Calculated properties

We ran r²SCAN+rVV10 on La4Mn3Sb8 in I-42m and found that its number of 5d electrons per lanthanum atom in filled states is 2.2, its number of 4f electrons per lanthanum atom in filled states is 0.2, its normalized first moment of the occupied La 4f projected density of states about EF is -1.92 eV, its number of 3d electrons per manganese atom in filled states is 5.5, its normalized first moment of the occupied Mn 3d projected density of states about EF is -3.95 eV and its number of 5s electrons per antimony atom in filled states is 1.6.